DFT results

| Formula | Space group | Case | Functional | Remark | Result | observed |
|---|---|---|---|---|---|---|
| 57R-SiC | #160 | (101̄1) surface, terminated by SiC over SiC, SiC and Si₂C₂ | r²SCAN | - | mean surface energy 3.69 J/m²; mean tensile surface stress averaged over directions -0.7 N/m | SiC (phase not stated): mean surface energy 2.8 J/m² (ceramic) |
| NiLaSb₂ | #129 | (001) surface, terminated by La over Sb and, on the other side, terminated by 2 Sb over La | r²SCAN | - | mean surface energy 0.94 J/m²; mean tensile surface stress averaged over directions 0.5 N/m | - |
| BiCmCl₆ | #5 | - | r2SCAN+rVV10 | - | site moments (Cm) 6.68 μB | - |
| Y₂O₃ | #206 | interstitial argon (Arᵢ) diffusion, bixbyite, charge state 0 | HSE | - | migration barrier (in all three dimensions) 1.80 eV | - |
| IrCaSr₃O₆ | #167 | (101̄1) surface, terminated by O over SrCa and, on the other side, terminated by Sr over O | r²SCAN | - | mean surface energy 1.25 J/m²; mean tensile surface stress averaged over directions 0.3 N/m | - |
| ScKO₂ | #166 | (101̄4) surface, terminated by O over KSc, from the bulk band edges | HSE | - | electron affinity -0.44 eV | - |
| V₄Ba₃O₁₃ | #15 | (201̄) surface, terminated by O over O and VO₃, from the bulk band edges | HSE | - | ionization potential 8.54 eV | - |
| AgCdInS3 | Cm | Cd on In's site, in the growth that favours it most | r2SCAN+rVV10 with HSE06 band edges | further charges may be stable | formation energy with Fermi level at valence band top (charge +1) 1.57 eV; formation energy with Fermi level at valence band top (charge -1) 0.98 eV | - |
| Sr2BiScO6 | P21/c | Sn on Bi's site | r2SCAN with HSE06 band edges | - | transition level above valence band (0/-1) 1.00 eV; transition level below conduction band (0/-1) 2.71 eV | - |
| Ga₃Fe | #136 | (111) surface, terminated by a half layer of Ga over Ga | r²SCAN | - | work function 4.32 eV | - |
| MgCa₃O₄ | #65 | point defect Al_{Mg}, in the growth regime where the defect forms most readily | r2SCAN with HSE06 band edges | - | formation energy with Fermi level at valence band top (charge +1) -2.99 eV; formation energy with Fermi level at valence band top (charge -1) 7.59 eV | - |
| Bi₂S₃O₁₂ | #15 | neutral point defect V_{Bi}, Bi-rich | r²SCAN | - | unrelaxed formation energy 9.68 eV; change of net moment 1 μB | - |
| Zr2SiAsSe2 | P-4m2 | - | r2SCAN+rVV10 | - | formation energy -1.23 eV/atom | - |
| BeZnSe₂ | #122 | point defect N_{Se} | HSE | - | transition level above valence band (+1/0) 0.07 eV; transition level below conduction band (+1/0) 3.54 eV; transition level above valence band (0/-1) 0.10 eV; transition level below conduction band (0/-1) 3.51 eV | - |
| InGeS₃ | #162 | point defect Cl_{S}, in the growth regime where the defect forms most readily | r2SCAN+rVV10 with HSE06 band edges | further charges may be stable | formation energy with Fermi level at valence band top (charge +1) -0.41 eV; formation energy with Fermi level at valence band top (charge -1) 2.46 eV; formation energy with Fermi level at valence band top (charge -3) 7.20 eV | - |
| BaAgSF | P4/nmm | K on Ba's site, in the growth that favours it most | r2SCAN with HSE06 band edges | - | formation energy with Fermi level at valence band top (charge 0) 0.97 eV; formation energy with Fermi level at valence band top (charge -1) 1.04 eV | - |